Calculated properties

r²SCAN predicts that the 193Ir Mössbauer spectrum of Sc3Ir2Cu [P4/mmm] has a quadrupole splitting (QS) at the Ir site of 0.83 mm/s, a V_zz(Ir) of 5.39 ×10²¹ V/m² and an EFG asymmetry parameter η at the Ir site of 0.00.
r²SCAN predicts that the Mössbauer hyperfine parameters of 197Au in Ba₆Pd₃Au [#11] has a quadrupole splitting (QS) at the Au site of -0.77 mm/s, a V_zz(Au) of -7.23 ×10²¹ V/m² and an EFG asymmetry parameter η at the Au site of 0.06.
r²SCAN gives the Mössbauer hyperfine parameters of 197Au in Sr₂Mg₆Au₃ [#189] a quadrupole splitting (QS) at the Au site of -0.95 mm/s, a V_zz(Au) of -8.79 ×10²¹ V/m² and an EFG asymmetry parameter η at the Au site of 0.38.
r²SCAN+rVV10 predicts that the 197Au Mössbauer spectrum of RbAuS3 [C2/c] has a quadrupole splitting (QS) at the Au site of -5.93 mm/s, a V_zz(Au) of -55.8 ×10²¹ V/m² and an EFG asymmetry parameter η at the Au site of 0.09.
r²SCAN gives the Mössbauer hyperfine parameters of 197Au in BaAgAu₄ [#216] a quadrupole splitting (QS) at the Au site of -2.65 mm/s, a V_zz(Au) of -25.0 ×10²¹ V/m² and an EFG asymmetry parameter η at the Au site of 0.00.
r²SCAN gives the Mössbauer hyperfine parameters of 193Ir in Zr₆Ir₂N [#14] a quadrupole splitting (QS) at the Ir site of 4.40 mm/s, a V_zz(Ir) of 27.9 ×10²¹ V/m² and an EFG asymmetry parameter η at the Ir site of 0.38.
r²SCAN gives the Mössbauer hyperfine parameters of 197Au in KAu(SeO₄)₂ [#12] a quadrupole splitting (QS) at the Au site of -0.58 mm/s, a V_zz(Au) of -5.31 ×10²¹ V/m² and an EFG asymmetry parameter η at the Au site of 0.42.
r²SCAN predicts that the Mössbauer hyperfine parameters of 193Ir in Ca₂IrAuN [#123] has a quadrupole splitting (QS) at the Ir site of -8.56 mm/s, a V_zz(Ir) of -55.5 ×10²¹ V/m² and an EFG asymmetry parameter η at the Ir site of 0.00.
r²SCAN predicts that the Mössbauer hyperfine parameters of 197Au in AgAuSe₂ [#14] has a quadrupole splitting (QS) at the Au site of 2.27 mm/s, a V_zz(Au) of 20.7 ×10²¹ V/m² and an EFG asymmetry parameter η at the Au site of 0.46.
r²SCAN gives the 197Au Mössbauer spectrum of YAuIn3 [I4mm] a quadrupole splitting (QS) at the Au site of -0.24 mm/s, a V_zz(Au) of -2.28 ×10²¹ V/m² and an EFG asymmetry parameter η at the Au site of 0.00.
r²SCAN gives the Mössbauer hyperfine parameters of 193Ir in Mn₂CoIr [#119] a quadrupole splitting (QS) at the Ir site of 0.80 mm/s, a V_zz(Ir) of 5.19 ×10²¹ V/m² and an EFG asymmetry parameter η at the Ir site of 0.00.
r²SCAN gives the Mössbauer hyperfine parameters of 193Ir in NiIrPt [#129] a quadrupole splitting (QS) at the Ir site of 0.44 mm/s, a V_zz(Ir) of 2.87 ×10²¹ V/m² and an EFG asymmetry parameter η at the Ir site of 0.00.
r²SCAN gives the Mössbauer hyperfine parameters of 197Au in Ba₂RhAuGe [#129] a quadrupole splitting (QS) at the Au site of -2.13 mm/s, a V_zz(Au) of -20.1 ×10²¹ V/m² and an EFG asymmetry parameter η at the Au site of 0.00.
r²SCAN predicts that the Mössbauer hyperfine parameters of 193Ir in SrLaIr₄Ge₄ [#123] has a quadrupole splitting (QS) at the Ir site of -0.30 mm/s, a V_zz(Ir) of -1.87 ×10²¹ V/m² and an EFG asymmetry parameter η at the Ir site of 0.54.
r²SCAN+rVV10 predicts that the Mössbauer hyperfine parameters of 193Ir in Er₇IrI₁₂ [#148] has a quadrupole splitting (QS) at the Ir site of -0.77 mm/s, a V_zz(Ir) of -5.02 ×10²¹ V/m² and an EFG asymmetry parameter η at the Ir site of 0.00.
r²SCAN gives the Mössbauer hyperfine parameters of 197Au in Sc₂Au₄Zn₅ [#69] a quadrupole splitting (QS) at the Au site of -0.62 mm/s, a V_zz(Au) of -5.76 ×10²¹ V/m² and an EFG asymmetry parameter η at the Au site of 0.33.
r²SCAN+rVV10 gives the Mössbauer hyperfine parameters of 197Au in SrLaAuTe₃ [#62] a quadrupole splitting (QS) at the Au site of 4.43 mm/s, a V_zz(Au) of 41.6 ×10²¹ V/m² and an EFG asymmetry parameter η at the Au site of 0.13.
r²SCAN predicts that the Mössbauer hyperfine parameters of 197Au in AuIrS₂ [#166] has a quadrupole splitting (QS) at the Au site of -5.22 mm/s, a V_zz(Au) of -49.3 ×10²¹ V/m² and an EFG asymmetry parameter η at the Au site of 0.00.
r²SCAN gives the Mössbauer hyperfine parameters of 197Au in Zr₄CuAu [#123] a quadrupole splitting (QS) at the Au site of -1.95 mm/s, a V_zz(Au) of -18.4 ×10²¹ V/m² and an EFG asymmetry parameter η at the Au site of 0.00.
r²SCAN predicts that the Mössbauer hyperfine parameters of 197Au in Zr₂AuGa₂ [#12] has a quadrupole splitting (QS) at the Au site of 1.77 mm/s, a V_zz(Au) of 16.3 ×10²¹ V/m² and an EFG asymmetry parameter η at the Au site of 0.36.
r²SCAN predicts that the Mössbauer hyperfine parameters of 193Ir in Gd₂YMg₃RhIr₂ [#38] has a quadrupole splitting (QS) at the Ir site of 2.29 mm/s, a V_zz(Ir) of 14.8 ×10²¹ V/m² and an EFG asymmetry parameter η at the Ir site of 0.19.
r²SCAN predicts that the Mössbauer hyperfine parameters of 197Au in Ca₂AuGa [#38] has a quadrupole splitting (QS) at the Au site of -3.38 mm/s, a V_zz(Au) of -28.4 ×10²¹ V/m² and an EFG asymmetry parameter η at the Au site of 0.87.
r²SCAN gives the Mössbauer hyperfine parameters of 197Au in Na₂Au₃TlAs₂ [#166] a quadrupole splitting (QS) at the Au site of -3.75 mm/s, a V_zz(Au) of -35.1 ×10²¹ V/m² and an EFG asymmetry parameter η at the Au site of 0.19.
r²SCAN gives the 197Au Mössbauer spectrum of FePt6Au [P4/mmm] a quadrupole splitting (QS) at the Au site of 0.41 mm/s, a V_zz(Au) of 3.87 ×10²¹ V/m² and an EFG asymmetry parameter η at the Au site of 0.00.
r²SCAN predicts that the Mössbauer hyperfine parameters of 197Au in LaPdAuAl₂ [#129] has a quadrupole splitting (QS) at the Au site of -0.95 mm/s, a V_zz(Au) of -8.98 ×10²¹ V/m² and an EFG asymmetry parameter η at the Au site of 0.00.
r²SCAN gives the Mössbauer hyperfine parameters of 193Ir in Ca₂IrO₄ [#189] a quadrupole splitting (QS) at the Ir site of -1.93 mm/s and a V_zz(Ir) of -12.0 ×10²¹ V/m².
r²SCAN predicts that the 197Au Mössbauer spectrum of LaAuIn [Pnma] has a quadrupole splitting (QS) at the Au site of 1.59 mm/s, a V_zz(Au) of 14.7 ×10²¹ V/m² and an EFG asymmetry parameter η at the Au site of 0.34.
r²SCAN predicts that the Mössbauer hyperfine parameters of 193Ir in Zr₃IrAu₂Al₃ [#189] has a quadrupole splitting (QS) at the Ir site of -2.05 mm/s, a V_zz(Ir) of -13.3 ×10²¹ V/m² and an EFG asymmetry parameter η at the Ir site of 0.00.
r²SCAN+rVV10 predicts that the Mössbauer hyperfine parameters of 193Ir in IrSe₂F [#156] has a quadrupole splitting (QS) at the Ir site of 2.80 mm/s, a V_zz(Ir) of 18.2 ×10²¹ V/m² and an EFG asymmetry parameter η at the Ir site of 0.00.
r²SCAN gives the 193Ir Mössbauer spectrum of Sc3Ir3Ge2B [P-62m] a quadrupole splitting (QS) at the Ir site of 2.50 mm/s, a V_zz(Ir) of 16.2 ×10²¹ V/m² and an EFG asymmetry parameter η at the Ir site of 0.10.
r²SCAN gives the Mössbauer hyperfine parameters of 197Au in PdAu₂Al₆ [#71] a quadrupole splitting (QS) at the Au site of 0.12 mm/s, a V_zz(Au) of 1.10 ×10²¹ V/m² and an EFG asymmetry parameter η at the Au site of 0.23.
r²SCAN gives the Mössbauer hyperfine parameters of 193Ir in ZrIrGa [#62] a quadrupole splitting (QS) at the Ir site of 4.00 mm/s, a V_zz(Ir) of 24.2 ×10²¹ V/m² and an EFG asymmetry parameter η at the Ir site of 0.67.